Calculated properties

When hexagonal palladium silicide (P6̄2m) is calculated with r2SCAN + defect scattering theory (remark: not checked against measurements; this defect holds the excess only above a site fraction of about 3e-04 at 400 °C; the crystal distorts easily, so it may depend on the cell; may not be converged with the cell's size; a host atom left its site as it relaxed; may depend on the cell's size), the residual resistivity per atomic per cent of excess Pd, compensated by Pd on 2c Si sites, infinite-dilution limit is 54.6 μΩ cm.